beta-trisilicon tetranitride, Ce replacing Si | DD-RSH-CAM (remark: this charge state isn't settled) | shortest Ce–N bond length, q = +2: 2.13 Å | displacement of Ce from the lattice site in charge state +2: 2.08 Å | shortest Ce–N bond length, q = 0: 2.09 Å | displacement of Ce from the lattice site in charge state 0: 0.17 Å | shortest Ce–N bond length, q = -1: 2.18 Å | displacement of Ce from the lattice site in charge state -1: 0.16 Å